First-principles data

shorted metal-ferroelectric-metal structure of Pca2_1 Hf0.5Zr0.5O2(001) with Ir(111) as top and bottom electrodes, 8 cation planes thick, ordered alloy, fcc Ir strained to fit the film, abrupt single-domain model, polarization counted from cubic fluorite, at the interface that the polarization points away from by r2SCAN+rVV10 (remark: not checked against measurements; the electrode is strained by up to 6.7%) -> density of atomic contacts across the interface between film-side O and electrode-side Ir 10.1 per nm², smallest interatomic separation between film-side O and electrode-side Ir 1.97 Å, average contact length d_avg from oxygen in the film to iridium in the electrode 2.05 Å, density of atomic contacts across the interface between film-side Zr and electrode-side Ir 13.9 per nm², smallest interatomic separation between film-side Zr and electrode-side Ir 2.90 Å, average contact length d_avg from zirconium in the film to iridium in the electrode 3.46 Å
ferroelectric orthorhombic (Pca2_1) ZrO2(111) sandwiched between short-circuited Ir(111) electrodes, 6 cation planes thick, fcc Ir strained to fit the film, abrupt single-domain model, polarization counted from cubic fluorite, at the interface that the polarization points away from by r2SCAN+rVV10 (remark: not checked against measurements) -> density of atomic contacts across the interface between film-side O and electrode-side Ir 8.8 per nm², smallest interatomic separation between film-side O and electrode-side Ir 1.99 Å, average contact length d_avg from oxygen in the film to iridium in the electrode 2.12 Å, density of atomic contacts across the interface between film-side Zr and electrode-side Ir 30.6 per nm², smallest interatomic separation between film-side Zr and electrode-side Ir 2.90 Å, average contact length d_avg from zirconium in the film to iridium in the electrode 3.45 Å
ferroelectric orthorhombic (Pca2_1) HfO2(111) sandwiched between short-circuited Ir(111) electrodes, 6 cation planes thick, fcc Ir strained to fit the film, abrupt single-domain model, polarization counted from cubic fluorite, at the interface that the polarization points toward by r2SCAN+rVV10 (remark: not checked against measurements) -> density of atomic contacts across the interface between film-side O and electrode-side Ir 6.7 per nm², smallest interatomic separation between film-side O and electrode-side Ir 2.04 Å, average contact length d_avg from oxygen in the film to iridium in the electrode 2.10 Å, density of atomic contacts across the interface between film-side Hf and electrode-side Ir 31.2 per nm², smallest interatomic separation between film-side Hf and electrode-side Ir 2.89 Å, average contact length d_avg from hafnium in the film to iridium in the electrode 3.32 Å
tetragonal (P4mm) BaTiO3(001) sandwiched between short-circuited Ir(001) electrodes, 16 cation planes thick, ending in TiO2 below and BaO above, fcc Ir strained to fit the film, abrupt single-domain model, polarized away from the top interface, at the interface that the polarization points away from by r2SCAN+rVV10 (remark: not checked against measurements) -> density of atomic contacts across the interface between film-side O and electrode-side Ir 6.4 per nm², smallest interatomic separation between film-side O and electrode-side Ir 2.11 Å, average contact length d_avg from oxygen in the film to iridium in the electrode 2.11 Å, density of atomic contacts across the interface between film-side Ba and electrode-side Ir 31.8 per nm², smallest interatomic separation between film-side Ba and electrode-side Ir 2.82 Å, average contact length d_avg from barium in the film to iridium in the electrode 3.58 Å